When thermal ALD of TiN on N/Ti-terminated TiN(100) from TiI4, then NH3 (doses: 10 Pa for 2 s then 100 Pa for 10 s, with 5 s purges) is calculated with a mean-field microkinetic model on r2SCAN+rVV10//rev-vdW-DF2 (worse than guessing on published processes) (remark: this model missed its lab check; the model lacks some of a nitride's states, so a lack of growth may be false; no growth of TiN; that may be false, as this functional puts deposition too far uphill), the net GPC (N, 400 °C) is 0.00 atoms/nm² and the net GPC (Ti, 400 °C) is 0.00 atoms/nm².